Crystal & Case & Functional & Remark & Isotropic ¹¹⁵In hyperfine coupling [MHz] & Principal ¹¹⁵In hyperfine value (smallest in size) [MHz] & Principal ¹¹⁵In hyperfine value (middle in size) [MHz] & Principal ¹¹⁵In hyperfine value (largest in size) [MHz] \\
\hline
melt-quenched amorphous InGaZnO4 (quench rate 3 K/ps) & In atom (neighbours O at 2.12, 2.12, 2.13, 2.19, 2.49 and 2.52 Å; nearest metal Zn at 3.00 Å; 4.62 Å from the defect) at an O vacancy (charge +1; the missing O was bonded to 2 In and 1 Ga; nearest metals In at 2.0 Å, Ga at 2.0 Å, In at 2.1 Å, Ga at 3.3 Å and Zn at 3.5 Å) & DFT-r2SCAN & not checked against measurements; a learned potential made the glass; it may ionize in a larger cell; this method's Ga and In couplings were 30 to 70% too small in two measured radicals; the isotropic part lacks core polarization; this form is never the stable one in HSE06 & 96.3 & 94.7 & 95.0 & 99.1 \\